According to DFT (LDA), a neutral vacancy on the silicon sublattice (V_{Si}) (site 3 of 4) in ordered Ge0.3Si0.7 (C2) (30-atom cell, Ge-rich growth conditions) (remark: doubtful: it includes the strain energy of another functional's geometry) has an E_form of 3.63 eV. According to DFT-PBE, a neutral Ta-on-Al antisite (site 6 of 6) in TiTa2NbAl12 (Pmmm) (32-atom cell, from the pure elements) has an E_form of 1.49 eV. At the DFT-PBEsol level, a neutral La vacancy (next to 2 Al, 8 La and 2 Mg) in MgLa6Al (P4/mmm) (32-atom cell, from the pure elements) shows an E_form of 1.39 eV. At the PET-OMat-S (machine-learned potential) level, a neutral vacancy on the silicon sublattice (V_{Si}) in alpha-cristobalite SiO2 (P4_12_12) (24-atom cell, Si-rich growth conditions) shows an E_form of 15.88 eV. According to DFT-PBE, a neutral As vacancy in GaAlNAs (P3m1) (36-atom cell, from the pure elements) has an E_form of 0.04 eV. According to PET-MAD-S 1.6 (machine-learned potential), neutral carbon at an interstitial site (C_{i}) in TaGe2 (tantalum germanide) (P3_212) (27-atom cell, Ta-rich growth conditions) has an E_form of 3.33 eV. According to PET-OMat-S+D3(BJ) (machine-learned potential), a neutral vacancy on the selenium sublattice (V_{Se}) (site 2 of 4) in WSSe (Pm) (24-atom host supercell, chemical potentials taken from the elemental phases) has an E_form of 3.18 eV. At the DFT (LDA) level, a neutral vacancy on the sulfur sublattice (v_{S}) (next to 3 W) in WVS4 (tungsten vanadium sulfide) (P-6m2) (24-atom host supercell, chemical potentials taken from the elemental phases) (remark: doubtful: it includes the strain energy of another functional's geometry) shows an E_form of 3.74 eV. At the PET-OMat-S (machine-learned potential) level, a neutral cadmium-on-tellurium antisite defect (Cd_{Te}) in CdHgSTe (P3m1) (+0.8% biaxial strain in the (0001) plane of the ordered structure, 36-atom supercell, referenced to the pure elements) shows an E_form of 1.61 eV. At the DFT-r2SCAN level, a neutral vacancy on the magnesium sublattice (V_{Mg}) (site 2 of 2) in ordered Mg0.6Zn0.4O (R-3m) (40-atom host supercell, chemical potentials taken from the elemental phases) (remark: doubtful: it includes the strain energy of another functional's geometry) shows an E_form of 7.87 eV. At the DFT-r2SCAN level, a neutral O interstitial in CdAs2O6 (P-31m) (27-atom cell, from the pure elements) (remark: doubtful: it includes the strain energy of another functional's geometry) shows an E_form of 2.32 eV. At the DFT-PBEsol level, a neutral O vacancy (next to 2 Hf and 1 Sn) in HfSnO4 (I41md) (24-atom cell, from the pure elements) shows an E_form of 4.49 eV. At the DFT-PBEsol level, a neutral indium-on-aluminum antisite defect (In_{Al}) in ordered Al0.5In0.5N (R-3m) (28-atom host supercell, chemical potentials taken from the elemental phases) shows an E_form of 3.24 eV. According to DFT-r2SCAN, a neutral Pt vacancy in PtPdSi (I-4m2) (24-atom cell, from the pure elements) has an E_form of 2.16 eV. According to DFT-PBEsol, a neutral vacancy on the zinc sublattice (V_{Zn}) (site 1 of 2) in BeZn3O4 (beryllium zinc oxide) (I-42m) (32-atom host supercell, chemical potentials taken from the elemental phases) has an E_form of 4.98 eV. At the PBE+D3(BJ) level, neutral lithium at an interstitial site (Li_{i}) in 2H-WSe2 (24-atom supercell at +1% equibiaxial strain parallel to (0001), Se-rich growth conditions) shows an E_form of -0.12 eV. At the PBE+D3(BJ) level, a neutral vacancy on the platinum sublattice (V_{Pt}) in TiPtS4 (titanium platinum sulfide) (P-3m1) (24-atom host supercell, chemical potentials taken from the elemental phases) shows an E_form of 3.90 eV. At the optB88-vdW level, a neutral vacancy on the silicon sublattice (V_{Si}) (site 3 of 3) in NbSi3C4 (P3m1) (32-atom host supercell, chemical potentials taken from the elemental phases) (remark: doubtful: it includes the strain energy of another functional's geometry) shows an E_form of 5.70 eV. At the PET-MAD-S 1.6+D3(BJ) (machine-learned potential) level, a neutral Se-on-S antisite in CdZnSSe (P3m1) (36-atom cell, from the pure elements) shows an E_form of 0.19 eV. According to optB88-vdW, a neutral Se vacancy (site 2 of 7) in W4SSe7 (P3m1) (36-atom cell, from the pure elements) (remark: doubtful: it includes the strain energy of another functional's geometry) has an E_form of 2.61 eV. At the PBE+D3 level, neutral interstitial nitrogen (N_{i}) in Ga2InN3 (gallium indium nitride) (P3m1) (24-atom host supercell, chemical potentials taken from the elemental phases) (remark: doubtful: it includes the strain energy of another functional's geometry) shows an E_form of 4.64 eV. At the MACE-MPA-0 (machine-learned potential) level, neutral interstitial phosphorus (P_{i}) in ordered AlP0.75As0.25 (Pm) (32-atom host supercell, chemical potentials taken from the elemental phases) shows an E_form of 2.81 eV. According to PBE+D3, a neutral Te vacancy (next to 2 Hg and 2 Zn) in HgZn3Se2Te2 (Pmm2) (32-atom cell, from the pure elements) (remark: doubtful: it includes the strain energy of another functional's geometry) has an E_form of 1.31 eV. At the DFT-r2SCAN level, a neutral vacancy on the zirconium sublattice (V_{Zr}) in D019 ZrNi3 (24-atom cell, Ni-rich growth conditions) shows an E_form of 3.48 eV. At the SevenNet-0+D3(BJ) (machine-learned potential) level, a neutral H interstitial in LiF (I4/mmm) (under +0.5% of biaxial strain in the (001) plane, 32-atom cell, F-rich) shows an E_form of 2.84 eV. At the DFT-PBEsol level, neutral hydrogen at an interstitial site (H_{i}) in ordered Ta0.5Nb0.5C (R-3m) (28-atom host supercell, chemical potentials taken from the elemental phases) shows an E_form of 1.64 eV. At the DFT-PBE level, a neutral silicon-on-germanium antisite defect (Si_{Ge}) (site 1 of 3) in TaSi5Ge6 (P-4m2) (24-atom host supercell, chemical potentials taken from the elemental phases) (remark: doubtful: it includes the strain energy of another functional's geometry) shows an E_form of -0.15 eV. According to MACE-MPA-0 (machine-learned potential), a neutral vacancy on the cobalt sublattice (V_{Co}) in CoNiSi4 (cobalt nickel silicide) (P4/mmm) (24-atom host supercell, chemical potentials taken from the elemental phases) has an E_form of 3.12 eV. According to DFT-PBEsol, a neutral F interstitial in GeSi2 (P-3m1) (24-atom cell, Si-rich) has an E_form of -1.62 eV. At the DFT-r2SCAN level, neutral interstitial aluminum (Al_{i}) in GaAl4As3Sb2 (Cm) (30-atom host supercell, chemical potentials taken from the elemental phases) shows an E_form of 3.02 eV. According to PBE+D3, a neutral vacancy on the tellurium sublattice (V_{Te}) (site 1 of 5) in Bi5SbSeTe5 (P3m1) (36-atom host supercell, chemical potentials taken from the elemental phases) (remark: doubtful: it includes the strain energy of another functional's geometry) has an E_form of 1.56 eV. According to DFT-PBEsol, neutral krypton at an interstitial site (Kr_{i}) in rhombohedral FeF3 (32-atom cell, F-rich growth conditions) (remark: not the ground state; doubtful) has an E_form of 3.34 eV.